crystal & symmetry & system & functional & remark & result \\
\hline
V$_{2}$C & #164 & with the lattice vectors of Ta$_{2}$C & r2SCAN & - & C$_{44}$ 22.48 GPa \\
SnPb$_{2}$HgTe$_{4}$ & #10 & - & r2SCAN & - & electronic density of states near the Fermi level (within about 0.2 eV) 0.217 states/eV per atom \\
TiCdBaSe$_{4}$ & #11 & biaxially strained by +2% in the (100) plane & EV93 & doubtful & effective mass of electrons 2.85 m0 \\
Mn$_{2}$GeCl$_{6}$ & #162 & - & PBEsol+DMFT & - & largest local d moment surviving at long times in the paramagnet 4.870 μ_B; maximum equal-time d-shell moment 4.883 μ_B \\